Computed values

- a free-standing (100) film of 4 cation layers cut from monoclinic (P21/c) ZrO2, bare: r²SCAN+rVV10 (remark: not checked against measurements) mean bond length of O bound to 2 cations (at the surface) 1.98 Å, mean Bader charge of O bound to 2 cations (at the surface) -1.21 e, mean bond length of O bound to 4 cations (at the surface) 2.24 Å, mean Bader charge of O bound to 4 cations (at the surface) -1.39 e
- a free-standing (011) film of 8 cation layers cut from antipolar orthorhombic (Pbca) HfO2, indexed on a 10.0 × 5.2 × 5.0 Å cell, bare: r²SCAN+rVV10 (remark: not checked against measurements) mean bond length of O bound to 2 cations (at the surface) 2.00 Å, mean Bader charge of O bound to 2 cations (at the surface) -1.26 e, mean bond length of O bound to 3 cations (at the surface) 2.13 Å, mean Bader charge of O bound to 3 cations (at the surface) -1.32 e
- isolated slab with 8 metal-atom layers built from bulk P42/nmc Hf₀.₅Zr₀.₅O₂ in the (001) orientation, indexed on a 3.6 × 3.6 × 5.2 Å cell, Hf and Zr in alternate planes, bare: r²SCAN+rVV10 (remark: not checked against measurements) mean bond length of O bound to 2 cations (at the surface) 2.02 Å, mean Bader charge of O bound to 2 cations (at the surface) -1.27 e, mean bond length of O bound to 4 cations (at the surface) 2.25 Å, mean Bader charge of O bound to 4 cations (at the surface) -1.33 e
- a free-standing (110) film of 4 cation layers cut from rutile (P42/mnm) SnO2, bare: r²SCAN+rVV10 (remark: not checked against measurements) mean bond length of O bound to 2 cations (at the surface) 1.98 Å, mean Bader charge of O bound to 2 cations (at the surface) -1.20 e, mean bond length of O bound to 3 cations (at the surface) 2.07 Å, mean Bader charge of O bound to 3 cations (at the surface) -1.26 e
- a free-standing (001) film of 6 cation layers cut from θ (C2/m) Al2O3, indexed on a 11.8 × 2.9 × 5.6 Å cell, 2×1 cell, with 1 H2O taken up on each face per 34 Å² cell: r²SCAN+rVV10 (remark: not checked against measurements) mean bond length of O bound to 2 cations (at the surface) 1.80 Å, mean Bader charge of O bound to 2 cations (at the surface) -1.59 e, mean bond length of O bound to 3 cations (at the surface) 1.83 Å, mean Bader charge of O bound to 3 cations (at the surface) -1.66 e, mean bond length of O bound to 4 cations (at the surface) 1.93 Å, mean Bader charge of O bound to 4 cations (at the surface) -1.68 e
- a free-standing (100) film of 6 cation layers cut from rutile (P42/mnm) TiO2, 2×2 cell, with 3 H2O taken up on each face per 54 Å² cell: r²SCAN+rVV10 (remark: not checked against measurements) mean bond length of O bound to 2 cations (at the surface) 1.87 Å, mean Bader charge of O bound to 2 cations (at the surface) -1.13 e, mean bond length of O bound to 3 cations (at the surface) 1.98 Å, mean Bader charge of O bound to 3 cations (at the surface) -1.20 e, mean bond length of H2O bound to 1 cation (at the surface) 2.20 Å, mean Bader charge of H2O bound to 1 cation (at the surface) 0.03 e